Relaxed structures from a DFT study of HCOO adsorbed on Mo(110) precovered with 1.1 PhMe per nm²

They can include metastable forms and reference structures, such as a clean host or a free molecule. Learned potentials proposed many of the starting structures, and made any amorphous part.

A slab (C15H17Mo100O2), relaxed in rev-vdW-DF2 with the first 50 atoms held:
134
Lattice="13.6343 0 0 -4.5448 12.8545 0 0 0 25" pbc="T T F"
Mo 0 0 6
Mo 2.727 0 6
Mo 5.454 0 6
Mo 8.181 0 6
Mo 10.907 0 6
Mo -0.909 2.571 6
Mo 1.818 2.571 6
Mo 4.545 2.571 6
Mo 7.272 2.571 6
Mo 9.998 2.571 6
Mo -1.818 5.142 6
Mo 0.909 5.142 6
Mo 3.636 5.142 6
Mo 6.363 5.142 6
Mo 9.089 5.142 6
Mo -2.727 7.713 6
Mo 0 7.713 6
Mo 2.727 7.713 6
Mo 5.454 7.713 6
Mo 8.181 7.713 6
Mo -3.636 10.284 6
Mo -0.909 10.284 6
Mo 1.818 10.284 6
Mo 4.545 10.284 6
Mo 7.272 10.284 6
Mo 0.909 1.286 8.226
Mo 3.636 1.286 8.226
Mo 6.363 1.286 8.226
Mo 9.089 1.286 8.226
Mo 11.816 1.286 8.226
Mo 0 3.856 8.226
Mo 2.727 3.856 8.226
Mo 5.454 3.856 8.226
Mo 8.181 3.856 8.226
Mo 10.907 3.856 8.226
Mo -0.909 6.427 8.226
Mo 1.818 6.427 8.226
Mo 4.545 6.427 8.226
Mo 7.272 6.427 8.226
Mo 9.999 6.427 8.226
Mo -1.818 8.998 8.226
Mo 0.909 8.998 8.226
Mo 3.636 8.998 8.226
Mo 6.363 8.998 8.226
Mo 9.089 8.998 8.226
Mo -2.727 11.569 8.226
Mo 0 11.569 8.226
Mo 2.727 11.569 8.226
Mo 5.454 11.569 8.226
Mo 8.181 11.569 8.226
Mo 10.918 0.03 10.421
Mo 1.817 2.567 10.448
Mo 7.268 2.558 10.449
Mo 0.913 5.131 10.447
Mo 9.087 5.146 10.441
Mo 2.708 7.691 10.405
Mo 10.901 7.715 10.432
Mo -3.629 10.263 10.445
Mo -0.911 10.292 10.432
Mo 5.475 0.005 10.455
Mo 4.545 2.57 10.473
Mo 9.978 2.58 10.453
Mo 12.709 2.588 10.458
Mo 3.643 5.139 10.454
Mo 6.375 5.138 10.469
Mo 11.806 5.164 10.463
Mo -0.019 7.71 10.471
Mo 5.439 7.719 10.459
Mo 8.177 7.72 10.478
Mo 1.819 10.284 10.486
Mo 4.547 10.281 10.488
Mo 7.256 10.287 10.464
Mo -4.524 12.842 10.458
Mo 3.649 12.846 10.484
Mo -1.789 12.852 10.452
Mo 0.903 1.327 12.581
Mo 3.621 1.293 12.589
Mo 6.378 1.278 12.577
Mo 9.125 1.297 12.591
Mo 11.838 1.298 12.568
Mo 0.033 3.845 12.596
Mo 2.724 3.853 12.604
Mo 5.441 3.858 12.595
Mo -0.888 6.384 12.574
Mo 1.826 6.412 12.574
Mo 4.545 6.391 12.598
Mo 7.199 6.485 12.607
Mo 0.897 8.935 12.567
Mo 3.614 8.923 12.631
Mo 9.07 9.054 12.578
Mo 8.201 11.609 12.552
Mo 5.509 11.653 12.622
Mo 10.939 3.838 12.735
Mo 8.18 3.878 12.69
Mo 9.998 6.412 12.666
Mo -1.834 9.019 12.662
Mo 6.391 9.053 12.71
Mo -2.739 11.598 12.724
Mo 0.016 11.552 12.717
Mo 2.741 11.582 12.667
O 3.413 10.27 14.294
O 5.758 10.326 14.336
C 4.598 9.61 14.523
C 8.401 5.605 14.575
C -0.234 9.85 14.612
C 9.406 3.37 14.817
H 7.52 6.24 14.839
C -2.699 10.014 14.847
C -1.292 12.072 14.779
C 10.733 3.962 14.924
C 8.205 4.175 14.865
C 10.85 5.404 14.883
C 9.693 6.244 14.853
C -1.526 9.196 14.853
H 0.645 9.233 14.9
C -0.073 11.289 14.89
C -2.613 11.463 14.898
H 3.321 0.26 15.125
H 9.317 2.329 15.162
H -1.833 5.829 15.225
H 9.988 9.574 15.186
H 9.721 7.226 15.331
H -1.55 8.214 15.331
H 11.531 3.385 15.394
H 6.107 4.242 15.414
H 4.591 9.02 15.45
H -3.409 12.023 15.393
H 6.879 2.651 15.64
C 7.042 3.737 15.719
H 1.935 11.243 15.722
H 1.158 12.847 15.745
C 0.98 11.766 15.863
H 7.224 3.983 16.784
H 0.639 11.589 16.901

A slab (C15H17Mo100O2), relaxed in rev-vdW-DF2 with the first 50 atoms held:
134
Lattice="13.6343 0 0 -4.5448 12.8545 0 0 0 25" pbc="T T F"
Mo 0 0 6
Mo 2.727 0 6
Mo 5.454 0 6
Mo 8.181 0 6
Mo 10.907 0 6
Mo -0.909 2.571 6
Mo 1.818 2.571 6
Mo 4.545 2.571 6
Mo 7.272 2.571 6
Mo 9.998 2.571 6
Mo -1.818 5.142 6
Mo 0.909 5.142 6
Mo 3.636 5.142 6
Mo 6.363 5.142 6
Mo 9.089 5.142 6
Mo -2.727 7.713 6
Mo 0 7.713 6
Mo 2.727 7.713 6
Mo 5.454 7.713 6
Mo 8.181 7.713 6
Mo -3.636 10.284 6
Mo -0.909 10.284 6
Mo 1.818 10.284 6
Mo 4.545 10.284 6
Mo 7.272 10.284 6
Mo 0.909 1.286 8.226
Mo 3.636 1.286 8.226
Mo 6.363 1.286 8.226
Mo 9.089 1.286 8.226
Mo 11.816 1.286 8.226
Mo 0 3.856 8.226
Mo 2.727 3.856 8.226
Mo 5.454 3.856 8.226
Mo 8.181 3.856 8.226
Mo 10.907 3.856 8.226
Mo -0.909 6.427 8.226
Mo 1.818 6.427 8.226
Mo 4.545 6.427 8.226
Mo 7.272 6.427 8.226
Mo 9.999 6.427 8.226
Mo -1.818 8.998 8.226
Mo 0.909 8.998 8.226
Mo 3.636 8.998 8.226
Mo 6.363 8.998 8.226
Mo 9.089 8.998 8.226
Mo -2.727 11.569 8.226
Mo 0 11.569 8.226
Mo 2.727 11.569 8.226
Mo 5.454 11.569 8.226
Mo 8.181 11.569 8.226
Mo 4.551 2.571 10.428
Mo 7.26 2.594 10.449
Mo 9.993 2.568 10.448
Mo 0.885 5.132 10.422
Mo 8.171 7.701 10.445
Mo -3.634 10.277 10.439
Mo 4.559 10.314 10.407
Mo -1.815 12.849 10.436
Mo 0.883 12.853 10.448
Mo 8.157 0.022 10.461
Mo 1.816 2.555 10.468
Mo 12.713 2.571 10.451
Mo 3.64 5.146 10.482
Mo 9.088 5.141 10.472
Mo 11.813 5.146 10.451
Mo 6.355 5.161 10.453
Mo -2.729 7.716 10.47
Mo 0.019 7.712 10.468
Mo 2.732 7.709 10.491
Mo 5.448 7.734 10.481
Mo -0.905 10.277 10.476
Mo 1.832 10.273 10.466
Mo 7.286 10.265 10.455
Mo 6.385 12.843 10.458
Mo -4.521 12.852 10.46
Mo 0.851 1.285 12.58
Mo 9.116 1.299 12.579
Mo 11.786 1.305 12.593
Mo -0.035 3.841 12.588
Mo 2.652 3.831 12.56
Mo 8.186 3.844 12.585
Mo 10.906 3.854 12.608
Mo -0.914 6.407 12.604
Mo 1.759 6.354 12.62
Mo 7.258 6.441 12.575
Mo 10.005 6.413 12.588
Mo -1.741 8.956 12.62
Mo 6.388 9.024 12.586
Mo 3.693 9.052 12.644
Mo 0.071 11.539 12.583
Mo 2.756 11.611 12.559
Mo 5.445 11.575 12.557
Mo 3.649 1.281 12.658
Mo 6.377 1.283 12.75
Mo 5.442 3.837 12.674
Mo 4.526 6.4 12.684
Mo 0.916 9.014 12.702
Mo 9.105 8.999 12.677
Mo -2.741 11.554 12.66
Mo 8.154 11.584 12.74
O 3.12 6.538 14.327
O 2.369 8.769 14.315
C 3.394 7.876 14.524
C 3.805 2.996 14.615
C -2.926 9.846 14.616
C 4.877 0.769 14.787
C 3.674 1.561 14.842
C 6.271 2.826 14.834
C 8.247 10.028 14.827
C -2.786 11.281 14.842
C -3.985 12.078 14.797
C 6.214 1.364 14.92
H 2.91 3.598 14.884
C 5.089 3.647 14.852
H -2.032 9.237 14.886
C 9.422 9.202 14.858
C 8.312 11.489 14.919
H 0.634 0.268 15.133
H 0.262 12.578 15.123
H 7.204 3.281 15.189
H 7.307 9.577 15.176
H 2.782 1.169 15.334
H 5.117 4.627 15.335
H 9.384 8.22 15.331
H -1.893 11.668 15.336
H 3.95 8.072 15.451
H 11.823 0.427 15.575
H 8.247 1.047 15.605
H 6.273 11.816 15.581
H 2.706 12.428 15.578
C 7.232 0.657 15.787
C 7.288 12.198 15.778
H 6.995 0.796 16.86
H 7.513 12.049 16.852

A slab (C15H17Mo100O2), relaxed in rev-vdW-DF2 with the first 50 atoms held:
134
Lattice="13.6343 0 0 -4.5448 12.8545 0 0 0 25" pbc="T T F"
Mo 0 0 6
Mo 2.727 0 6
Mo 5.454 0 6
Mo 8.181 0 6
Mo 10.907 0 6
Mo -0.909 2.571 6
Mo 1.818 2.571 6
Mo 4.545 2.571 6
Mo 7.272 2.571 6
Mo 9.998 2.571 6
Mo -1.818 5.142 6
Mo 0.909 5.142 6
Mo 3.636 5.142 6
Mo 6.363 5.142 6
Mo 9.089 5.142 6
Mo -2.727 7.713 6
Mo 0 7.713 6
Mo 2.727 7.713 6
Mo 5.454 7.713 6
Mo 8.181 7.713 6
Mo -3.636 10.284 6
Mo -0.909 10.284 6
Mo 1.818 10.284 6
Mo 4.545 10.284 6
Mo 7.272 10.284 6
Mo 0.909 1.286 8.226
Mo 3.636 1.286 8.226
Mo 6.363 1.286 8.226
Mo 9.089 1.286 8.226
Mo 11.816 1.286 8.226
Mo 0 3.856 8.226
Mo 2.727 3.856 8.226
Mo 5.454 3.856 8.226
Mo 8.181 3.856 8.226
Mo 10.907 3.856 8.226
Mo -0.909 6.427 8.226
Mo 1.818 6.427 8.226
Mo 4.545 6.427 8.226
Mo 7.272 6.427 8.226
Mo 9.999 6.427 8.226
Mo -1.818 8.998 8.226
Mo 0.909 8.998 8.226
Mo 3.636 8.998 8.226
Mo 6.363 8.998 8.226
Mo 9.089 8.998 8.226
Mo -2.727 11.569 8.226
Mo 0 11.569 8.226
Mo 2.727 11.569 8.226
Mo 5.454 11.569 8.226
Mo 8.181 11.569 8.226
Mo 0.015 0.004 10.432
Mo 10.932 0.014 10.436
Mo 1.831 2.583 10.441
Mo 7.265 2.566 10.443
Mo 9.979 2.58 10.449
Mo 0.899 5.136 10.449
Mo 9.082 5.154 10.444
Mo 2.702 7.687 10.405
Mo 9.984 10.283 10.447
Mo 0.916 12.846 10.443
Mo 2.722 0.026 10.467
Mo 4.563 2.545 10.47
Mo -0.898 2.565 10.461
Mo 3.657 5.122 10.472
Mo 6.382 5.145 10.458
Mo 11.809 5.135 10.455
Mo -0.007 7.715 10.453
Mo 5.435 7.718 10.477
Mo 8.164 7.722 10.478
Mo 10.901 7.709 10.456
Mo -0.925 10.302 10.458
Mo 1.832 10.281 10.464
Mo 4.551 10.289 10.488
Mo 7.259 10.276 10.469
Mo 3.629 12.852 10.48
Mo 3.651 1.28 12.582
Mo 9.146 1.26 12.598
Mo 11.786 1.353 12.59
Mo -0.002 3.883 12.596
Mo 2.699 3.866 12.56
Mo 10.929 3.872 12.588
Mo -0.908 6.421 12.6
Mo 1.806 6.435 12.57
Mo 4.522 6.412 12.59
Mo 10.003 6.426 12.575
Mo 7.229 6.45 12.6
Mo 3.588 8.909 12.639
Mo -1.817 8.974 12.59
Mo 0.845 8.956 12.573
Mo 9.106 8.994 12.586
Mo 0.051 11.541 12.564
Mo 5.476 11.632 12.593
Mo 8.255 11.603 12.634
Mo 0.905 1.295 12.689
Mo 6.384 1.296 12.704
Mo 5.433 3.872 12.744
Mo 8.179 3.858 12.682
Mo 6.391 9.053 12.695
Mo -2.68 11.549 12.736
Mo 2.694 11.542 12.672
O 3.355 10.264 14.305
O 5.703 10.305 14.324
C 4.537 9.601 14.525
C 13.004 0.548 14.574
C 8.011 2.157 14.589
C 1.801 0.313 14.834
H 12.116 1.176 14.831
C 6.997 4.395 14.794
C 8.274 11.972 14.831
C 0.657 1.192 14.871
C 6.725 1.519 14.892
H 8.898 1.533 14.854
C 5.569 2.354 14.934
C 8.201 3.593 14.856
C 5.671 3.796 14.932
C 9.435 11.149 14.889
C -2.872 11.721 14.93
H 7.085 5.44 15.127
H 2.755 0.731 15.181
H 9.323 10.111 15.223
H 7.326 11.601 15.227
H 4.632 1.925 15.302
H 6.703 0.533 15.361
H -0.081 3.167 15.383
H 10.304 3.551 15.383
H 4.88 4.378 15.41
H -2.066 11.151 15.397
H 4.536 9.01 15.451
H 1.67 2.954 15.622
H 9.521 5.135 15.612
C 0.695 2.449 15.705
C 9.367 4.048 15.697
H 0.515 2.216 16.772
H 9.2 3.804 16.764
